When Pt_Rh× (site 2 of 3) in PtRh₆Mn (Pmmm, no. 47) (32-atom supercell, referenced to the pure elements) is calculated with r²SCAN, the formation energy is -0.22 eV.

We ran r2SCAN+rVV10 on V_Cu× in Al₄Cu₂Ni (I4/mmm, no. 139) (periodic cell with 28 atoms) and found that its density of states within about 0.4 eV of the Fermi level is 0.250 states/eV per atom.

We ran PET-OMAD-S (machine-learned potential) on W₉V₂Nb (Immm, no. 71) and found that its formation energy is -0.06 eV per atom.

We ran r²SCAN on the RhMg₂(110) surface (I4/mmm, no. 139) (11.2 Å thin film) and found that its mean distance to the nearest neighbour is 2.639 Å, its distance between the film's outermost nuclei is 9.043 Å and its shortest distance between two atoms is 2.588 Å.

We ran r²SCAN on Co_Zr in AlB2-type ZrB₂ (P6/mmm, no. 191) (1/8 substitution) and found that its density of states within about 0.4 eV of the Fermi level is 0.168 states/eV per atom, its spin polarisation near the Fermi level is -17.98 %, its net spin moment of the cell is 2.736 μB and its largest spin moment on one atom is 2.141 μB.

We ran optB88-vdW on Al₅Ga₂Ag (C2/m, no. 12) and found that its density of states within about 0.4 eV of the Fermi level is 0.347 states/eV per atom.

When Ru₂WTi₃ (P4/mmm, no. 123) is calculated with r2SCAN+SOC (remark: doubtful: it includes the strain energy of another functional's geometry), the formation energy is -0.54 eV per atom.

We ran r²SCAN on a neutral Ti vacancy (site 1 of 2) in Ti4VCrN6 (C2/m) (24-atom cell) (remark: doubtful) and found that its mean outward shift of the defect site's first shell of neighbours is 0.074 Å and its largest shift of a host atom is 0.093 Å.

We ran WC on Bi_Te in InTeS (Cmcm, no. 63) (1/12 substitution) and found that its density of states within about 0.4 eV of the Fermi level is 0.212 states/eV per atom.

When Bi substituting for Sb in CsNaCd2Sb2 (P-3m1) (1 in 8) is calculated with HSE06, the density of states within about 0.4 eV of the Fermi level is 0.042 states/eV per atom.

We ran PBEsol on HfGe6C7 (Imm2) and found that its hole mass (harmonic mean over directions) is 0.537 m_e.

When the Fe₄B₃(001) surface (C2/c, no. 15) (7.4 Å thin film) is calculated with PBEsol, the mean distance to the nearest neighbour is 1.919 Å, the distance between the film's outermost nuclei is 6.386 Å and the shortest distance between two atoms is 1.798 Å.

We ran MEAM (force field) on the CuPt(110) surface (Pmc2₁, no. 26) (11.4 Å thin film) and found that its surface energy is 1.84 J/m².

We ran MGGAC on V_Zr× in MoTa₂Zr₂C₅ (C2/m, no. 12) (periodic cell with 30 atoms) and found that its density of states within about 0.4 eV of the Fermi level is 0.259 states/eV per atom.

We ran r²SCAN on KScTeS (C2/m) (remark: doubtful: the cells may differ in a second way, such as a distortion that only some of them made, so their differences needn't come from the stated change) and found that its shear modulus (Hill average) is 15.80 GPa and its Young's modulus (Hill average) is 40.98 GPa.

We ran HSE06 on the GaCuPt₄(100) surface (C2/m, no. 12) (5.5 Å thin film) and found that its calculated band gap is 0.00 eV.

We ran HISS on the Zr₂N₂O(101) surface (I4/mmm, no. 139) (3.8 Å thin film) and found that its electron affinity is 1.63 eV.

When the Hf₂Y₂N₃(010) surface (C2/m, no. 12) (8.4 Å thin film) is calculated with HSE06, the density of states within about 0.2 eV of the Fermi level is 0.369 states/eV per atom.

We ran r²SCAN on V_O× (site 1 of 4) in ZnCu₂O₄ (R3m, no. 160) (periodic cell with 28 atoms) and found that its mean outward shift of the defect site's first shell of neighbours is 0.168 Å and its largest shift of a host atom is 0.508 Å.

We ran LDA on NiKCs₃O₄ (Cm, no. 8) (remark: doubtful: it includes the strain energy of another functional's geometry) and found that its energy of mixing from Cs4NiO4 and K4NiO4 in the C2/m structure is 10.94 meV/atom.

When the (110) surface of Rb2NbF2Br4 (C2/m) (11.9 Å film) is calculated with WC (remark: doubtful: a missing or small moment may come from starting with too little spin, or none), the work function is 3.86 eV.

We ran MACE-MPA-0 (machine-learned potential) on V_Pt× (next to 1 Ge, 4 Pt and 5 Si) in PdPt₇Ge₃Si₅ (Pm, no. 6) (32-atom supercell, referenced to the pure elements) and found that its formation energy is 1.78 eV.

When the ordered Ba₀.₅Sr₀.₅Te(112̄0) surface (R3m, no. 160) (11.7 Å thin film) is calculated with TM, the calculated smallest direct gap is 1.796 eV.

When S_Se (site 2 of 3) in ordered CdSe₀.₅Te₀.₅ (Pmm2, no. 25) (1/6 substitution) is calculated with HSE06, the calculated widest gap near the Fermi level is 1.319 eV and the calculated gap between filled and empty levels is 1.319 eV.